Computed values

tetragonal Ba$_2$CaWO$_6$ (space group I4/m), +1.2% biaxial strain parallel to (110) | GLLB-SC (remark: doubtful) | average electron effective mass 1.26 m0
cubic Sr$_2$InVO$_6$ (space group Fm$\bar{3}$m) | PW91 | average electron effective mass 2.07 m0
orthorhombic CsNaGeAs$_2$ (space group Ima2) | PET-OMat-S (machine-learned potential) | minimum optical phonon frequency ω$_{min}$ at the Γ point (imaginary modes negative) -38.07 cm-1
tetragonal HfNbNi$_2$ (space group P4/mmm), external pressure of 9 GPa | PET-OMat-S (machine-learned potential) (remark: without LO-TO splitting) | maximum zone-center phonon frequency (no LO-TO splitting) 217 cm-1